Simulation summary

At the rMS-RPBEl level, CaMgInZn2 in F222, #22 shows a volume per atom of 22.7 Å³ per atom.
At the DFT (PBEsol) level, Al5P2AsBi2 in C2 (remark: without LO-TO splitting) shows a highest optical phonon frequency at Γ of 410 cm⁻¹.
According to DFT (PBEsol), LaTi2Ni in P4/mmm, #123 has a basal-plane ρλ of 10.30 10⁻¹⁶ Ω m², a product of resistivity and electron mean free path along the c direction of 11.88 10⁻¹⁶ Ω m², a Poisson's ratio (Hill) of 0.306, a longitudinal sound velocity vl (polycrystalline) of 4.417 km s⁻¹, a S-wave velocity of the polycrystalline material of 2.334 km s⁻¹ and a θD from the mean sound velocity of 296.0 K.
At the PET-OMat-S (machine-learned potential) level, Ta2W2Se6TeS in Cm (remark: doubtful: it includes the strain energy of another functional's geometry) shows a mixing enthalpy with respect to Pm TaWSe3Te and Pm TaWSe3S of -0.250 meV per atom.
At the MACE-MPA-0 (machine-learned potential) level, Rb2SiSe3 in P-1, #2 (remark: doubtful) shows a G_Hill of 5.15 GPa, an aggregate Young's modulus Y (VRH) of 13.79 GPa, a highest Γ-point phonon frequency of the simulation cell of 439.9 cm⁻¹, a Poisson's ratio (Hill) of 0.338, a longitudinal sound velocity vl (polycrystalline) of 2.462 km s⁻¹ and a S-wave velocity of the polycrystalline material of 1.217 km s⁻¹.
According to PBEsol+DMFT, epsilon-FeSi-type nickel monosilicide has a maximum PM-phase persistent d-shell moment of 0.021 μ_B, a max. instantaneous d moment of 0.963 μ_B and a m*/m_band of 1.114.
At the BEEF-vdW level, ZrWSn2Se8 in C2/m, #12 shows a heat of formation of -0.51 eV atom⁻¹.
At the hybrid DFT (HSE06) level, PdCu4Sb in F-43m, #216 (+3.38% [001]/[110] shear strain) (remark: without LO-TO splitting) shows a highest optical phonon frequency at Γ of 313 cm⁻¹.
According to DFT (r2SCAN), ZnHfSb in P4/nmm, #129 (remark: without LO-TO splitting) has a highest optical phonon frequency at Γ of 190 cm⁻¹.
According to AM05, Sc3Se2S2 in C2/m, #12 (+3% equibiaxial strain in (001), other strain components zero) has a computed band gap of 0.00 eV.
According to r²SCAN+rVV10, ZnGa2STe2Se in P1, #1 has a computed band gap of 1.27 eV.
At the DFT (r2SCAN) level, YZn2Ge in P4/mmm, #123 ((001) in-plane biaxial strain of +1.6%) (remark: without LO-TO splitting) shows a highest optical phonon frequency at Γ of 209 cm⁻¹.
According to r²SCAN+rVV10+SOC, Ag4Pt2GaSi in P-6m2 has a heat of formation of -0.14 eV atom⁻¹.
According to PET-MAD-S 1.6 (machine-learned potential), Th2NAsO in P3m1, #156 has a volume per atom of 19.8 Å³ per atom.
According to DFT (PBEsol), Ca4Sn3As5 in Cm, #8 has a N(E) within ~0.4 eV of EF of 0.361 states/eV per atom, a highest Γ-point phonon frequency of the simulation cell of 256.8 cm⁻¹ and a mixing enthalpy with respect to Cmcm CaSn2 and Cmcm CaAs2 of 12.16 meV per atom.
At the PET-OMat-S (machine-learned potential) level, Ta4CuAg2 in Cmmm shows a G_Hill of 65.81 GPa, an aggregate Young's modulus Y (VRH) of 175.1 GPa, a Poisson's ratio (Hill) of 0.330, a longitudinal sound velocity vl (polycrystalline) of 4.303 km s⁻¹, a S-wave velocity of the polycrystalline material of 2.166 km s⁻¹ and a θD from the mean sound velocity of 281.4 K.
At the MACE-MPA-0 (machine-learned potential) level, 4H-silver (uniaxial strain ∥ [11-20]: +2.4%) shows a lowest q = 0 optical phonon frequency ν_opt (minus sign if imaginary) of 43.98 cm⁻¹.
At the DFT (PBEsol) level, CsZnBiBr6 in P312, #149 shows a G_Hill of 4.70 GPa, an aggregate Young's modulus Y (VRH) of 12.65 GPa, an elastic constant C11 of 24.47 GPa, an elastic constant C12 of 13.35 GPa and an elastic constant C13 of 9.92 GPa.
According to DFT (r2SCAN), TaPt2SSe5 in P3m1, #156 has a N(E) within ~0.2 eV of EF of 0.241 states/eV per atom.
According to WC, Al4PAs2Sb in P-4m2, #115 (remark: doubtful) has a harmonic mean of the directional hole effective masses of 0.252 m0.
At the hybrid DFT (HSE06) level, Ti3TaGe2 in P-3m1, #164 (remark: without LO-TO splitting) shows a highest optical phonon frequency at Γ of 316 cm⁻¹.
At the PET-OMat-S (machine-learned potential) level, Sn3SiGe4 in Cm, #8 (uniaxial strain ∥ [001]: +3%) shows a lowest q = 0 optical phonon frequency ν_opt (minus sign if imaginary) of 37.96 cm⁻¹.
According to PET-OMat-S (machine-learned potential), SnPb3SSe2Te in Pmm2, #25 has a volume per atom of 30.4 Å³ per atom.
According to DFT (r2SCAN), PbGeSi4 in P3m1 (remark: without LO-TO splitting) has a highest optical phonon frequency at Γ of 473 cm⁻¹.